Compound  Case  Method  Remark  Molar fraction at a saturation vapour pressure of 1 Torr
gaseous YC14H19O in the saturated vapor over solid Y2(OtBu)2(C5H5)4  molecular solid, space group: P21/c, formula units per primitive cell: 2, packing: hypothetical, from the Er analog  rev-vdW-DF2  this method missed its lab check on differences between like compounds; melting and decomposition are ignored; this method overstates metal-organics' vapor pressures, on average over tenfold; a very soft mode may overstate the entropy and pressure; this functional's sublimation energies depend on the pseudopotentials  0.98